DFT results

Formula & Space group & Case & Method & Result \\
\hline
MoAu$_2$ & Immm & - & HSE06 hybrid DFT & DOS near E$_F$ (about ±0.2 eV) 0.878 states/eV per atom; mean Fermi speed 3.316 10⁵ m/s \\
Sr4CaZn & P4/mmm & - & rev-vdW-DF2 & DOS near E$_F$ (about ±0.2 eV) 1.144 states/eV per atom \\
γ-TiCu & P4/nmm & +0.75% shear strain between [001] and [100] & r2SCAN+D3(BJ)-ATM & DOS near E$_F$ (about ±0.2 eV) 0.576 states/eV per atom; mean Fermi speed 3.929 10⁵ m/s; ΔE vs. the undeformed cell 0.217 meV/atom; shearing stress (τ) 0.678 GPa \\
TiSnPtTe$_6$ & R3 & - & r2SCAN+D3(BJ) & DOS near E$_F$ (about ±0.2 eV) 0.556 states/eV per atom \\
Ta$_5$Ni & Cmmm & - & WC & DOS near E$_F$ (about ±0.2 eV) 0.956 states/eV per atom \\
Ti6NiAs2 & P-62m & - & r2SCAN meta-GGA & DOS near E$_F$ (about ±0.2 eV) 0.718 states/eV per atom \\
CoNiAl & P3m1 & - & PBEsol+SOC & DOS near E$_F$ (about ±0.2 eV) 1.015 states/eV per atom; largest local magnetic moment (spin contribution) 1.716 μB; largest single-atom μ$_{orb}$ (magnitude) 0.094 μB \\
Ti$_3$Ir$_2$NiPb$_2$Si & Amm2 & - & r2SCAN meta-GGA & DOS near E$_F$ (about ±0.2 eV) 0.652 states/eV per atom \\
NiPtSi$_2$ & Pmc2$_1$ & - & rVV10 & DOS near E$_F$ (about ±0.2 eV) 0.263 states/eV per atom \\
In$_3$P$_2$Sb & I4/mmm & at 2 GPa & vdW-DF2 & DOS near E$_F$ (about ±0.2 eV) 0.677 states/eV per atom \\
RhRu$_4$Ni$_3$ & P2/m & - & r2SCAN meta-GGA & DOS near E$_F$ (about ±0.2 eV) 1.278 states/eV per atom; polycrystalline shear modulus in the Voigt-Reuss-Hill approximation 143.5 GPa; Young's modulus (Voigt–Reuss–Hill average) 367.8 GPa; ν$_H$ 0.282; polycrystalline P-wave velocity 6.472 km s⁻¹; v$_t$ (polycrystal) 3.568 km s⁻¹ \\
Mg$_2$HfPb & P4/mmm & +6.75% shear strain between [100] and [001] & r2SCAN meta-GGA & DOS near E$_F$ (about ±0.2 eV) 0.419 states/eV per atom; mean Fermi speed 6.200 10⁵ m/s; ΔE vs. the undeformed cell 15.37 meV/atom; shearing stress (τ) 3.393 GPa \\
Nb2CoNiSi2 & R-3m & - & MGGAC & DOS near E$_F$ (about ±0.2 eV) 0.779 states/eV per atom \\
RuRh$_8$ & I4/mmm & +1% biaxial strain in the (001) plane & GGA-PBEsol & DOS near E$_F$ (about ±0.2 eV) 1.115 states/eV per atom; ΔE vs. the undeformed cell 4.002 meV/atom; average in-plane stress (tensile positive) 4.891 GPa \\
V3Pt & Pm-3m & - & rMS-RPBEl & DOS near E$_F$ (about ±0.2 eV) 1.532 states/eV per atom; mean Fermi speed 2.775 10⁵ m/s \\
Mn2InAl & P4/mmm & - & HSE06 hybrid DFT & DOS near E$_F$ (about ±0.2 eV) 0.391 states/eV per atom; spin polarization near E$_F$ -53.57 % \\
CGeSi3 & C2/m & at 16 GPa & OFR2 & DOS near E$_F$ (about ±0.2 eV) 0.217 states/eV per atom \\
NbS & P$\bar{6}$m2 & +1.5% uniaxial strain along [1-100] & r2SCAN meta-GGA & DOS near E$_F$ (about ±0.2 eV) 0.607 states/eV per atom; mean Fermi speed 5.692 10⁵ m/s; ΔE vs. the undeformed cell 2.661 meV/atom; uniaxial tensile stress (negative in compression) 3.500 GPa \\
RuNi$_6$Cu & P4/mmm & - & PBEsol+SOC & DOS near E$_F$ (about ±0.2 eV) 1.582 states/eV per atom; largest local magnetic moment (spin contribution) 0.301 μB; largest single-atom μ$_{orb}$ (magnitude) 0.021 μB \\
Ta3Rh & Cmcm & - & r2SCAN meta-GGA & DOS near E$_F$ (about ±0.2 eV) 0.720 states/eV per atom; polycrystalline shear modulus in the Voigt-Reuss-Hill approximation 83.59 GPa; Young's modulus (Voigt–Reuss–Hill average) 223.3 GPa; ν$_H$ 0.336; polycrystalline P-wave velocity 4.598 km s⁻¹; v$_t$ (polycrystal) 2.286 km s⁻¹ \\
V$_5$Se$_2$ & I4/mmm & +1.5% shear strain between [100] and [001] & vdW-DF & DOS near E$_F$ (about ±0.2 eV) 0.944 states/eV per atom \\
AgCuIn$_2$ & P$\bar{6}$m2 & - & HSE06 hybrid DFT & DOS near E$_F$ (about ±0.2 eV) 0.265 states/eV per atom \\
Ti$_6$In$_2$N & P$\bar{3}$m1 & at 3 GPa & HSE06 hybrid DFT & DOS near E$_F$ (about ±0.2 eV) 0.806 states/eV per atom \\
AsSe2 & R-3m & on the lattice of SbSe2 & HSE06+D3(BJ) & DOS near E$_F$ (about ±0.2 eV) 0.571 states/eV per atom \\